First-principles data

rev-vdW-DF2 gives an ordered monolayer of the sulfonic acid C4H10O3S (R-SO3H → RSO3* + H*, R = butyl, H* on a surface anion) on bare rutile SnO2(110) (3.11 molecules per nm², 2 per cell) (remark: not checked against measurements; sensitive to the slab's thickness) a reaction energy per molecule relative to the uncoated surface and gas-phase molecules (negative = favorable) of -2.88 eV and an energy change per unit area on reaction of the gas with the uncoated surface (negative if energy is released) of -8.9 eV/nm².

optB88-vdW on rev-vdW-DF2 geometries gives an ordered monolayer of C6H6O (R-OH → RO* + H*, R = phenyl, H* on a surface anion) on clean TiO2 anatase (101) (3.45 molecules/nm², 2 per cell) (remark: not checked against measurements) a reaction energy per molecule relative to the uncoated surface and gas-phase molecules (negative = favorable) of -1.48 eV.